{"compound": "a-Si3N4 with an areal density of 4.3 per nm² for NH2 and 4.3 per nm² for NH", "system": "reaction [C5H9O2]* + HfCl4 → Cl* + [C5H9O2]HfCl3 at a full inhibitor layer of pivalic acid (bound by tBuCOOH + NH2* → C5H9O2* + NH3; 3.4 per nm²), less one molecule per cell,, 1.16 nm² cell, gas at 10 Pa", "method": "transition-state theory on ωB97M-V//r²SCAN+rVV10", "remark": "not checked against measurements; an unconfirmed saddle; its edge-sharing tetrahedra may be unusually reactive; one patch of a glass that a learned potential made; the slab has a lower form; with estimated vibrations", "log10 of the rate constant from the adsorbed state in s⁻¹ at 250 °C": -6.0}
{"compound": "SiOCH model surface of methylated a-SiO2 (2.8 Si-CH3/nm², 1.4 OH/nm²)", "system": "reaction O-[C3H9Si]* + Ir(acac)3 → O-Ir(acac)2* + [C3H9Si]acac (Ir(acac)3 = tris(acetylacetonato)iridium) at a full inhibitor layer of (dimethylamino)trimethylsilane (bound by SiMe3(NMe2) + H* → SiC3H9* + C2H7N; 0.7 per nm²), 1.45 nm² cell, gas at 10 Pa", "method": "transition-state theory on optB88-vdW//r²SCAN+rVV10", "remark": "not checked against measurements; crowded by its periodic images; from a constrained structure, not a true saddle; one patch of a glass that a learned potential made; the slab may have a lower form; with estimated vibrations", "log10 of the rate constant from the adsorbed state in s⁻¹ at 250 °C": -30.7}
{"compound": "amorphous MoO3, OH coverage 4.1 nm⁻² (native MoOx model)", "system": "reaction O-H* + HfCpCl3 → O-HfCl3* + CpH (HfCpCl3 = trichloro(cyclopentadienyl)hafnium), 1.46 nm² cell, gas at 10 Pa", "method": "transition-state theory on HSE06-D3(BJ)//r²SCAN+rVV10", "remark": "r2SCAN+rVV10 missed its lab check on sticking probabilities; one patch of a glass that a learned potential made; with estimated vibrations", "log10 of the rate constant from the adsorbed state in s⁻¹ at 250 °C": -0.1}
{"compound": "bare (0001) face of ruthenium", "system": "reaction HfCp(NMe2)3 → Hf(C5H5)(NMe2)2* + NMe2* (HfCp(NMe2)3 = (cyclopentadienyl)tris(dimethylamido)hafnium) at a full inhibitor layer of hexanethiol (bound by HexSH → C6H13S* + ½ H2; 5.7 per nm²), 1.57 nm² cell, gas at 10 Pa", "method": "transition-state theory on rev-vdW-DF2//r²SCAN+rVV10", "remark": "not checked against measurements; a structure isn't fully relaxed; a surface atom is drawn up, over an unknown barrier; from a constrained structure, not a true saddle; the inhibitors move aside, over an unknown barrier; with estimated vibrations", "log10 of the rate constant from the adsorbed state in s⁻¹ at 250 °C": -59.0}
{"compound": "amorphous HfO2 with 6.7 OH per nm²", "system": "reaction C4H12NSi* + H2O → C4H13NOSi + H* at a full inhibitor layer of bis(dimethylamino)dimethylsilane (bound by SiMe2(NMe2)2 + H* → SiC4H12N* + C2H7N; 1.7 per nm²), 1.19 nm² cell, gas at 10 Pa", "method": "transition-state theory on optB88-vdW//r²SCAN+rVV10", "remark": "r2SCAN+rVV10 missed its lab check on layers' densities and losses; one patch of a glass that a learned potential made; the saddle covers only part of the step; with estimated vibrations", "log10 of the rate constant from the adsorbed state in s⁻¹ at 250 °C": -2.3}
{"compound": "bare TiN(100)", "system": "reaction [C2H5O]* + Ru(tmm)(CO)3 → [C2H5O]Ru(tmm)(CO)2* + CO (Ru(tmm)(CO)3 = tricarbonyl(trimethylenemethane)ruthenium) at a full inhibitor layer of ethanol (bound by EtOH → C2H5O* + ½ H2; 6.7 per nm²), less one molecule per cell,, 1.78 nm² cell, gas at 10 Pa", "method": "transition-state theory on rev-vdW-DF2//r²SCAN+rVV10", "remark": "not checked against measurements; from a constrained structure, not a true saddle; with estimated vibrations", "log10 of the rate constant from the adsorbed state in s⁻¹ at 250 °C": -26.6}
{"compound": "amorphous Al2O3 with 7.2 OH per 100 Å² of surface", "system": "reaction O-H* + MoCl5 → O-MoCl4* + HCl at a full inhibitor layer of aniline (bound by aniline + OH* → C6H6N* + H2O; 4.5 per nm²), 1.11 nm² cell, gas at 10 Pa", "method": "transition-state theory on HSE06-D3(BJ)//r²SCAN+rVV10", "remark": "not checked against measurements; from a constrained structure, not a true saddle; its electronic state is in doubt; one patch of a glass that a learned potential made; the slab has a lower form; with estimated vibrations", "log10 of the rate constant from the adsorbed state in s⁻¹ at 400 °C": -17.6}
{"compound": "Cu2O(100) with 5.6 bridging OH per 100 Å² (model for the native oxide on copper)", "system": "reaction Hf(NMe2)4 → Hf(NMe2)3* + NMe2* (Hf(NMe2)4 = tetrakis(dimethylamido)hafnium) at a full inhibitor layer of acetylacetone (enol) (bound by Hacac + OH* → C5H7O2* + H2O; 2.8 per nm²), 1.43 nm² cell, gas at 10 Pa", "method": "transition-state theory on rev-vdW-DF2//r²SCAN+rVV10", "remark": "not checked against measurements; a higher saddle may lie on the way; an unconfirmed saddle; with estimated vibrations", "log10 of the rate constant from the adsorbed state in s⁻¹ at 250 °C": -22.2}